Q: What does PET-OMAD-S (machine-learned potential) give for Cd1 Na1 Se2 Tl1 (space group C2/m)?
A: The heat of formation is -0.64 eV atom⁻¹.

Task: estimate the PBEsol result for N4 Y1 Zr3 (space group Cmmm).
Answer: heat of formation -1.92 eV atom⁻¹